First-principles data

WInO4 (space group Cmmm) by r2SCAN meta-GGA => longest W bond length in the first coordination shell 2.037 Å
WV3O8 (space group Cmmm), -1% biaxial strain in the (001) plane by r2SCAN meta-GGA => longest W bond length in the first coordination shell 1.928 Å, strain perpendicular to the (001) plane 0.808 %
WCu5 (space group Amm2), -4.5% biaxial strain in the (100) plane by r2SCAN meta-GGA => longest W bond length in the first coordination shell 2.646 Å, strain perpendicular to the (100) plane 3.712 %
W2O5 (space group C2/c), -3% biaxial strain in the (001) plane by r2SCAN meta-GGA => longest W bond length in the first coordination shell 2.097 Å, strain perpendicular to the (001) plane 3.454 %
WNb2Ge2Si4 (space group C2/m), +3% uniaxial strain along [001] by r2SCAN meta-GGA => longest W bond length in the first coordination shell 2.814 Å, average Poisson strain -0.618 %
NbWC2 (space group Pmm2), +3% uniaxial strain along [100] by r2SCAN meta-GGA => longest W bond length in the first coordination shell 2.251 Å, average Poisson strain -0.559 %
V2W2Mo3 (space group C2/m), -0.75% biaxial strain in the (001) plane by r2SCAN meta-GGA => longest W bond length in the first coordination shell 2.736 Å, strain perpendicular to the (001) plane 0.661 %
ScWMo4 (space group C2/m), +2% uniaxial strain along [001] by r2SCAN meta-GGA => longest W bond length in the first coordination shell 2.784 Å, average Poisson strain -0.487 %